Calculated properties

PBEsol predicts that InGaTe5 in I-4 has a compression modulus of 21 GPa. r2SCAN gives AlBN2 in Pmc21 (-2.4% biaxial strain in the (100) plane) (remark: without LO-TO splitting) a highest phonon wavenumber at q = 0 (without LO–TO splitting) of 1073 1/cm. rev-vdW-DF2 gives Cd4ZnS4Se in R3m a mean atomic volume of 25.4 Å^3/atom. LDA+SOC gives Cs2MgPbSe4 in I-42m, No. 121 a mean atomic volume of 30.7 Å^3/atom. r2SCAN+D3(BJ) predicts that MoVS2Se2 in P3m1, No. 156 (under 3 GPa) has a mean density of states in a window of roughly ±0.2 eV centred on E_F of 0.159 states/eV per atom, a spin polarization around the Fermi energy of -62.14 % and a largest atomic spin magnetic moment of 0.936 μB. HSE06 predicts that InAsSSe3 in P1, No. 1 has a calculated E_g (direct) of 2.646 eV and a harmonic mean of the directional hole effective masses of 0.834 mₑ. PET-MAD-S 1.6+D3(BJ) (machine-learned potential) predicts that CsRb2Ir3S6 in Cm (-2% biaxial strain in the (001) plane) has an E(ε) − E(0) of 8.728 meV per atom and an average in-plane normal stress (+ tensile, − compressive) of -3.307 GPa. HSE06 gives KSiO2H in Cmcm, No. 63 (at the lattice parameters of KCO2H) a calculated E_g (direct) of 3.055 eV.